Simulation summary

r2SCAN gives the (111) surface of Sr₅Al₆O₁₄ (Cmc2₁) a surface energy of 1.11 J/m2.
r2SCAN+rVV10 gives the (001) surface of NbMo2O8 (C2/m) a work function of 5.78 eV.